Calculated properties

A (001)-oriented surface of elemental silicon (4.1 Å thick hydrogen-passivated film) was studied in LDA, where its surface formation energy with respect to the bulk and H₂ molecules equals 0.350 J m-2.
Within PBEsol, a (100)-oriented surface of ordered Si₀.₅Ge₀.₅ (Imm2, no. 44) (5.9 Å thick hydrogen-passivated film) is found to have a surface formation energy with respect to the bulk and H₂ molecules of 0.262 J m-2.
Within PBEsol, the (111) surface of diamond-cubic Ge (Fd-3m) (13.1 Å film, hydrogen-capped) is found to have a surface formation energy with respect to the bulk and H₂ molecules of 0.290 J m-2.
A (101̄0)-oriented surface of 2H-carborundum (P6₃mc, no. 186) (8.0 Å thick hydrogen-passivated film) was studied in PBEsol, where its surface formation energy with respect to the bulk and H₂ molecules equals 0.010 J m-2.